Computed values

HSE06 on r²SCAN geometries run on InGaZnO₄ (amorphous, quench rate = 3 K/ps), In atom (neighbours O at 2.16, 2.16, 2.24 and 2.32 Å; nearest metal Zn at 3.29 Å; 1.96 Å from the defect) with the most spin in its sphere at an O vacancy (charge +1; the missing O was bonded to 1 In, 1 Ga and 1 Zn; nearest metals In at 2.0 Å, Zn at 2.0 Å, Ga at 2.6 Å, Ga at 3.2 Å and In at 3.8 Å) (remark: a learned potential made the glass; it may ionize in a larger cell; this form is never the stable one in HSE06) finished: net s spin on the atom (in its PAW sphere) = 0.202 electrons, net p spin on the atom (in its PAW sphere) = 0.077 electrons, net d spin on the atom (in its PAW sphere) = 0.003 electrons